Simulation summary

We ran DFT (PBEsol) on FeMnYSi2 (space group F222) (F222 ordering) and found that its volume is 15 Å³/atom.
We ran HSE12s+SOC on LiPtZr3Hf3 (space group R3) and found that its computed band gap is 0.0 eV.